DFT results

With HSE06-D3(BJ)//r²SCAN+rVV10, we obtain for the reaction O-H* + MoO2Cl2 → O-MoO2Cl* + HCl (first ligand exchange) on Si(111), with one OH on each top Si atom (1.15 nm² supercell) (remark: not checked against measurements) an adsorption energy before reaction (negative if bound) of -1.01 eV, a reaction energy (from the separated reactants to the separated products) of -0.52 eV, a reaction energy (from the separated reactants to the adsorbed products, before desorption) of -0.86 eV and a desorption energy of the gaseous product of 0.34 eV.